formula	space group	case	theory	remark	result
Bi2AlTlHf	P-4m2	(100)-plane biaxial strain: -2.4%, cell clamped out of plane	LDA	-	density of states within about 0.2 eV of the Fermi level 0.684 states/eV per atom
Sn5Ge3	Cm	+1% uniaxial strain along [010]	r2SCAN	-	density of states within about 0.2 eV of the Fermi level 0.052 states/eV per atom; energy relative to the unstrained cell 0.691 meV/atom; uniaxial stress, positive in tension 0.796 GPa
Sn2CuPt	Pnnm	-	WC	-	density of states within about 0.2 eV of the Fermi level 0.395 states/eV per atom
alpha-tantalum hemicarbide	-	biaxially strained by -1% in the (0001) plane	PW91	-	density of states within about 0.2 eV of the Fermi level 0.233 states/eV per atom; energy relative to the unstrained cell 4.873 meV/atom; mean in-plane stress, positive in tension -5.716 GPa
PtSiCSn	P3m1	on the lattice of GeSiCSn	vdW-DF2	-	density of states within about 0.2 eV of the Fermi level 0.460 states/eV per atom
rock salt zirconium nitride	Fm-3m	-	PBE+SOC	-	density of states within about 0.2 eV of the Fermi level 0.330 states/eV per atom; mean Fermi velocity 10.20 10⁵ m/s
antiperovskite GaCr3N	Pm-3m	(001)-plane biaxial strain: -3.6%, cell clamped out of plane	PBE	-	density of states within about 0.2 eV of the Fermi level 0.937 states/eV per atom; energy relative to the unstrained cell 60.87 meV/atom; mean in-plane stress, positive in tension -26.50 GPa
NiCo2PtB4	Pm	biaxially strained by -1.5% in the (100) plane	r2SCAN	-	density of states within about 0.2 eV of the Fermi level 0.487 states/eV per atom; energy relative to the unstrained cell 4.588 meV/atom; mean in-plane stress, positive in tension -5.748 GPa
CrNiSe2	P-3m1	at 2.5 GPa	PBE	-	density of states within about 0.2 eV of the Fermi level 0.605 states/eV per atom; mean Fermi velocity 3.418 10⁵ m/s; spin polarisation near the Fermi level 51.47 %; largest spin moment on one atom 2.577 μB
FeTiSr2O6	P4/mmm	-	PBE	-	density of states within about 0.2 eV of the Fermi level 0.187 states/eV per atom; spin polarisation near the Fermi level -54.86 %; largest spin moment on one atom 2.714 μB
NiAs-type molybdenum mononitride	P63/mmc	biaxially strained by +1.5% in the (11-20) plane	rSCAN	-	density of states within about 0.2 eV of the Fermi level 0.487 states/eV per atom; mean Fermi velocity 6.811 10⁵ m/s
In2Cu2AgNi	P-6m2	3 GPa	PBEsol	-	density of states within about 0.2 eV of the Fermi level 0.321 states/eV per atom
Ru2PtNi	P3m1	-	LDA	doubtful: the k-mesh, or the interpolation on it, may be too coarse	density of states within about 0.2 eV of the Fermi level 1.275 states/eV per atom
PtTi3Si4	Pm	biaxially strained by -0.8% in the (001) plane	PBEsol	-	density of states within about 0.2 eV of the Fermi level 0.622 states/eV per atom; energy relative to the unstrained cell 1.210 meV/atom; mean in-plane stress, positive in tension -1.560 GPa
GaAlLa2S6	P4/mmm	-	PBEsol	doubtful	density of states within about 0.2 eV of the Fermi level 0.164 states/eV per atom
VNbN2	P3m1	-	PBE	doubtful: the average over energy may be far from the value at the Fermi level itself, and can even change the other way	density of states within about 0.2 eV of the Fermi level 0.565 states/eV per atom
Al4Ni3Co	Im-3m	biaxially strained by +1% in the (001) plane	r2SCAN	-	density of states within about 0.2 eV of the Fermi level 0.353 states/eV per atom; spin polarisation near the Fermi level -14.94 %; largest spin moment on one atom 1.204 μB
β-diniobium nitride	P-31m	biaxially strained by -1.2% in the (0001) plane	revTPSS	doubtful: the k-mesh, or the interpolation on it, may be too coarse	density of states within about 0.2 eV of the Fermi level 0.363 states/eV per atom
hcp silver	P63/mmc	biaxially strained by +1.5% in the (11-20) plane	PBEsol	-	density of states within about 0.2 eV of the Fermi level 0.290 states/eV per atom; mean Fermi velocity 12.98 10⁵ m/s; mean in-plane stress, positive in tension 2.131 GPa
NbTiB2	P4/mmm	-	PBE	-	density of states within about 0.2 eV of the Fermi level 0.358 states/eV per atom; mean Fermi velocity 6.660 10⁵ m/s; shear modulus (Hill average) 124.0 GPa; Young's modulus (Hill average) 309.5 GPa; elastic constant C11 359.3 GPa; elastic constant C12 180.6 GPa
CoNiCu	P3m1	-	PBE	-	density of states within about 0.2 eV of the Fermi level 1.121 states/eV per atom; mean Fermi velocity 2.920 10⁵ m/s; spin polarisation near the Fermi level -69.06 %; largest spin moment on one atom 1.668 μB
Mo2Nb2S5Se3	-	free-standing 2D crystal	LDA	-	density of states within about 0.2 eV of the Fermi level 0.576 states/eV per atom
Ag3Pd	Cmmm	-	r2SCAN	-	density of states within about 0.2 eV of the Fermi level 0.293 states/eV per atom
Re2YSiC	Cmcm	+1.5% shear, axes [001] and [010]	PBEsol	-	density of states within about 0.2 eV of the Fermi level 0.425 states/eV per atom; energy relative to the unstrained cell 0.774 meV/atom; shear stress 1.142 GPa
WTiN	Cm	biaxially strained by -2.25% in the (001) plane	rev-vdW-DF2	-	density of states within about 0.2 eV of the Fermi level 0.358 states/eV per atom
Ti2V2Si3Ge	Pm	+2.4% uniaxial strain along [100]	PW91	-	density of states within about 0.2 eV of the Fermi level 0.699 states/eV per atom
Nb5As4	I4/m	-	LDA	-	density of states within about 0.2 eV of the Fermi level 0.426 states/eV per atom
Ni3CoB2	Fmm2	-1% uniaxial deformation along [001]	WC	-	density of states within about 0.2 eV of the Fermi level 0.696 states/eV per atom; spin polarisation near the Fermi level -15.05 %; largest spin moment on one atom 0.603 μB
NbCu	R-3m	on the lattice of MoCu	PBE	-	density of states within about 0.2 eV of the Fermi level 0.780 states/eV per atom; mean Fermi velocity 5.787 10⁵ m/s
Co3PtSi4	R3	-	PBE	-	density of states within about 0.2 eV of the Fermi level 0.442 states/eV per atom
Cu2CdMgO4	Pm	-	r2SCAN	-	density of states within about 0.2 eV of the Fermi level 0.315 states/eV per atom; spin polarisation near the Fermi level -99.82 %; largest spin moment on one atom 0.683 μB
GaCa3	Fm-3m	-	BLYP	-	density of states within about 0.2 eV of the Fermi level 0.734 states/eV per atom; mean Fermi velocity 3.771 10⁵ m/s